compound  symmetry  system  experiment  functional  remark  result
Sc4In2AlN7  C2/m  neutral V_N center (next to 2 Al, 2 In and 2 Sc), 42-atom simulation cell  -  DFT (r2SCAN)  -  mean outward shift of the defect site's first shell of neighbours 0.071 Å; largest shift of a host atom 0.209 Å
La2Au7Al3  P2/m  neutral V_Au center (site 5 of 5), 24-atom simulation cell  -  hybrid DFT (HSE06)  -  density of states within about 0.4 eV of the Fermi level 0.402 states/eV per atom
MgCd6ZnSe8  I-4m2  As_Se center (next to 3 Cd and 1 Mg), 1 of 16 replaced  -  DFT (r2SCAN)  doubtful: the k-mesh, or the interpolation on it, may be too coarse  lattice constant a 8.520 Å; lattice constant c 12.22 Å
Ga2AsSb (100)  Pmn21  film 10.4 angstroms in thickness  -  hybrid DFT (HSE06)  -  surface energy 0.55 J/m2
CsBeCl3 (110)  C2/m  film 20.9 angstroms in thickness  -  PET-OMat-S (machine-learned potential)  -  surface energy 0.09 J/m2
B48C11As  Cm  -  -  DFT (r2SCAN)  -  lattice constant a 10.38 Å; lattice constant b 11.25 Å; lattice constant c 8.809 Å
Ag3Al5  P3m1  -  -  SCAN+rVV10  -  density of states within about 0.4 eV of the Fermi level 0.349 states/eV per atom
Ag4Si  Cc  Al substituting for Si, 1 in 6  -  DFT (PBEsol)  -  density of states within about 0.4 eV of the Fermi level 0.225 states/eV per atom
Mg6S5Se (010)  C2/m  film 5.5 angstroms in thickness  -  SevenNet-0+D3(BJ) (machine-learned potential)  -  surface energy 1.40 J/m2
enargite-type Cu3PSe4  -  Hg_Cu center (site 1 of 2), 1 of 12 replaced  -  PET-OMat-S (machine-learned potential)  -  substitution energy 0.55 eV
Mg2Zn3O5  C2  -  -  DFT (PBEsol)  -  elastic Debye temperature 443.3 K
Sc2NO  C2/c  -  -  r²SCAN+rVV10  -  volume 11.1 Å³/atom
Mg2RhAu (110)  P4/mmm  film 13.7 angstroms in thickness  -  WC  doubtful: it includes the strain energy of another functional's geometry  surface energy 1.49 J/m2
Mg4GaSn5 (110)  P4/mmm  film 9.4 angstroms in thickness  -  hybrid DFT (HSE06)  doubtful  density of states within about 0.2 eV of the Fermi level 0.288 states/eV per atom
Ti3Te  -  (111) surface slab, t ≈ 7 Å, outermost Ti atoms replaced with Hf  -  DFT (PBEsol)  -  mean distance to the nearest neighbour 2.886 Å; height between the outermost atoms 5.457 Å; distance from a replaced site to the nearest atom of the rest of the film 2.907 Å
Ba2NiO4  I4/mmm  K_Ba center, 10% K doping  -  DFT (r2SCAN)  -  density of states within about 0.4 eV of the Fermi level 0.728 states/eV per atom; spin polarisation near the Fermi level -36.86 %; net spin moment of the cell 4.902 μB; largest spin moment on one atom 0.725 μB
Ti2Pt2In (100)  P4/mbm  film 7.4 angstroms in thickness  -  DFT (r2SCAN)  -  surface energy 1.97 J/m2
Sr2TiSnO6  Fm-3m  -  -  DFT (PBEsol)  doubtful: the cell and its end members may not have kept one structure  energy of mixing from SrTiO3 and SrSnO3 in the Pm-3m structure -2.789 meV/atom
AlYO3  C2/m  -  AlYO3 (perovskite, Pnma): formation enthalpy = -1813.4 kJ/mol (298 K)  hybrid DFT (HSE06)  -  formation energy -3.40 eV/atom
RuPd5Pt3  Imm2  -  -  vdW-DF2  doubtful  density of states within about 0.4 eV of the Fermi level 1.506 states/eV per atom; largest spin moment on one atom 1.990 μB; energy of mixing from RuPt8 and RuPd8 in the I4/mmm structure -23.37 meV/atom
Zr2FeIn (110)  P4/mmm  film 6.7 angstroms in thickness  -  DFT (r2SCAN)  -  density of states within about 0.2 eV of the Fermi level 0.657 states/eV per atom; spin polarisation near the Fermi level -0.92 %
2H-NbSe2  -  Cl_Se center, 1 of 16 replaced  -  HSE06+D3(BJ)  doubtful: it includes the strain energy of another functional's geometry  substitution energy -1.17 eV
Ca3Sn2O7  Cmc21  N_O center (next to 2 Ca and 2 Sn), 1 of 14 replaced  -  DFT (r2SCAN)  -  substitution energy 5.09 eV
Cu2CdSiSe3Te  Cm  (010) surface, 4.1 Å film  -  rev-vdW-DF2  -  electron affinity 4.09 eV
TiRhP  F-43m  -  -  hybrid DFT (HSE06)  -  bulk modulus 196 GPa
BaPd5  P6/mmm  Ag_Pd center (6-fold site), 1 of 30 replaced  -  DFT (PBEsol)  -  density of states within about 0.4 eV of the Fermi level 0.842 states/eV per atom
PbCdSnS3  P3m1  -  -  DFT (r2SCAN)  -  electron effective mass 0.27 m_e
YIr4Ga6  I-42m  (001) surface, 4.6 Å film  -  MS0  -  work function 4.79 eV
LaNiGe2  Cmcm  -  -  DFT (PBEsol)  -  volume 18.8 Å³/atom
Sc3IrGa2Al3  P-62m  -  -  DFT (PBEsol)  -  calculated band gap 0.00 eV
CaNiSi2 (001)  Cmcm  film 5.8 angstroms in thickness  -  DFT (r2SCAN)  -  surface energy 1.35 J/m2
Rb4SSe (101)  P4/mmm  film 9.0 angstroms in thickness  -  DFT (r2SCAN)  -  surface energy 0.17 J/m2